Crystal, Symmetry, System, Theory, Remark, Result, experimental value
C2 Re2 W1, P6₃/mmc, (101̄3)-oriented surface, r²SCAN, -, γ_surf 3.83 J m-2, -
Be4 Er1 Ir1, F4̄3m, -, HSE, 4f levels left out, calculated Eg (direct) 1.17 eV, -
Zr7B2N6, P-3m1, -, r²SCAN, -, formation energy per atom -1.75 eV atom⁻¹, -
Ga1 N1 O1 Zn1, Pmc2₁, (010)-oriented surface, r²SCAN, -, γ_surf 0.76 J m-2, -
Cs3 In1 Sb2, C2/m, -, r2SCAN+rVV10, -, magnetization M 0.00 μ_B/atom, -
Ba2 O7 Zn5, Cmc2₁, -, "r2SCAN, of the electrons alone, at long wavelengths", -, birefringence 0.072; refractive index (RI) 2.054, -
Ga2 Se5, I4/m, "gap: own, wavelength: 800, thickness: 500", "r2SCAN with independent particles and r2SCANh's gap, at long wavelengths", -, n(0) (IPA) 3.04; static birefringence Δn (IPA) 0.651, -
Bi1 Lu7 Mo4 O24, P1, (010)-oriented surface, r2SCAN+U, -, γ_surf 0.93 J m-2, -
Al1 Sn1 Ta6, Pm3̄, (211)-oriented surface, GGA-PBEsol, -, γ_surf 2.19 J m-2, -
hexagonal InGaO3, P63/mmc, "gap: HSE06, wavelength: 589, thickness: 500", "an independent-particle absorption spectrum (r2SCAN, shifted to HSE06's gap)", -, calculated offset of the absorption edge above Eg 0.26 eV; n(589 nm) 1.98; 589 nm birefringence 0.013, -
Au3 Gd1 O6, R3̄, -, r²SCAN, -, V/N 14.2 Å³/atom, -
La2 Li1 O6 V1, P2₁/c, -, r²SCAN, -, density ρ 6.13 g/cm3; signed distance to the hull of all other phases (positive above) 53 meV per atom; energy of cohesion 6.31 eV atom⁻¹, -
Fe1 Mn1 Si2, P2₁, (102̄)-oriented surface, r²SCAN, -, γ_surf 1.91 J m-2, -
N2 O5 Ti4, P1̄, (010)-oriented surface, r²SCAN, -, γ_surf 1.05 J m-2, -
Sr7LaTa6V2O24, R3, -, r²SCAN, -, V/N 12.9 Å³/atom, -
tetragonal CdP₂, -, -, "a photodiode's simulation (drift-diffusion, with HSE06's gap and AMSET on r2SCAN's bands)", "for evenly absorbed light, since the calculation absorbs none", bandwidth (BW) as a photodiode 3.28 GHz; photocurrent density at saturation 639.2 A/cm², -
Al17 N17 Sc3, P3m1, -, r²SCAN, -, "Ep,mid/Ep,max of the three principal plasma energies 1; solar absorptance of a flat surface 75 %; light transmittance τv of a layer of thickness 200 nm under daylight illumination 7 %; −Re(ε)/Im(ε) at a wavelength of 555 nm 0.00; reflectance (555 nm) 16 %; reflectivity difference ΔR between polarisations at λ = 555 nm 9 points", -
KTlAl2O4, Pbca, temperature: 300, "Boltzmann equation in PET-MAD, on a structure that the potential relaxed and DFT didn't", -, "Tr(κL)/3 at 300 K (BTE, ML interatomic potential) 1.59 W/(m·K); κL along the highest-κL direction (BTE, MLIP, 300 K) 1.93 W/(m·K); smallest eigenvalue of κ_lat (ML potential, phonon BTE, T = 300 K) 1.29 W/(m·K); max/min LTC anisotropy at 300 K (MLIP-BTE) 1.49; average isotopically pure lattice thermal conductivity at 300 K (BTE, machine-learning potential) 1.59 W/(m·K); average phonon linewidth as a percentage of frequency at 300 K from a BTE calculation with a machine learning potential (MLP) 6.93 %", -
AgScOSe, P4/nmm, -, HSEsol, -, magnetization M 0.00 μ_B/atom, -
RbPrSe4, P4/nbm, -, r2SCAN+rVV10, -, V/N 29.3 Å³/atom, -
Ta3WO, P4/mmm, -, r²SCAN, -, density ρ 16.51 g/cm3; signed distance to the hull of all other phases (positive above) 269 meV per atom; energy of cohesion 7.59 eV atom⁻¹; DOS at EF 0.51 per eV per atom, -
2H-SiC, P6₃mc, -, r2SCAN+rVV10, -, density ρ 3.23 g/cm3; signed distance to the hull of all other phases (positive above) -319 meV per atom; energy of cohesion 6.58 eV atom⁻¹, density 3.214 g/cm³ (2H); SiC (phase not stated): cohesive energy 1185 kJ/mol
Bi3AsSe2, C2/c, -, r2SCAN+rVV10, -, magnetization M 0.00 μ_B/atom, -
O6 P2 Sn1, R3̄, "temperature: 300, grain: 20", r²SCAN, -, "largest principal value of the r2SCAN BTE lattice thermal conductivity tensor at 300 K 14.89 W/(m·K); κL (avg., isotopically pure, 300 K, r2SCAN-BTE) 14.97 W/(m·K); four-phonon scattering fraction for heat-carrying modes at 300 K from the Boltzmann transport equation with r2SCAN 8.6 %; phonon mean free path at 50% cumulative lattice thermal conductivity at 300 K (BTE, r2SCAN) 58.4 nm; r2SCAN-BTE κl ∥ a at 300 K 14.65 W/(m·K); κL along b at 300 K (r2SCAN, phonon BTE) 14.65 W/(m·K)", -